DFT results

Calculations on MgCoF₄ (Cmmm, no. 65) with PBE+U yield a hole conductivity effective mass (directional harmonic mean) of 5.284 m_e and a largest on-site spin moment of 2.817 μB.
Calculations on CoNi₂Al₃ (P-3m1, no. 164) with PBEsol yield a volume per atom of 11.6 Å^3/atom.